{"compound": "TiAl2", "space_group": "I41/amd", "system": "(001) surface, 12.1 Å film", "method": "PBEsol", "electronic density of states at the Fermi level N(E_F) [states/eV per atom]": 0.385}
{"compound": "VSeTe", "space_group": "P-3m1, no. 164", "method": "rev-vdW-DF2", "electronic density of states at the Fermi level N(E_F) [states/eV per atom]": 0.210, "spin polarization near the Fermi level [%]": -43.94, "largest single-site spin moment (m_max) [Bohr magnetons]": 0.850}
{"compound": "ordered W0.5Mo0.5Te2", "space_group": "Pm, no. 6", "system": "2D sheet, number of layers: 2", "method": "LDA (VWN)", "electronic density of states at the Fermi level N(E_F) [states/eV per atom]": 0.190}
{"compound": "MoTaSe4", "space_group": "Cm, no. 8", "method": "PBE", "electronic density of states at the Fermi level N(E_F) [states/eV per atom]": 0.534}
{"compound": "SnBaGe2(001) surface", "space_group": "Cmcm, no. 63", "system": "5.2 Å thin film", "method": "LDA", "remark": "doubtful", "electronic density of states at the Fermi level N(E_F) [states/eV per atom]": 0.533}